P-3m1 HfS2(0001) on C2/m Lu2Si2O7(010) was studied in r2SCAN+rVV10 with HSE06 band edges, where its valence band lineup (HfS$_{2}$ measured from Lu$_{2}$Si$_{2}$O$_{7}$) equals -0.268 eV and its conduction band lineup (HfS$_{2}$ measured from Lu$_{2}$Si$_{2}$O$_{7}$) equals -5.15 eV. rhombohedral Al$_{2}$O$_{3}$(01-12) with a hexagonal K$_{3}$Bi(0001) overlayer was studied in r2SCAN+rVV10 with HSE06 band edges, where its valence band lineup (K$_{3}$Bi measured from Al$_{2}$O$_{3}$) equals 4.59 eV and its conduction band lineup (K$_{3}$Bi measured from Al$_{2}$O$_{3}$) equals -3.44 eV.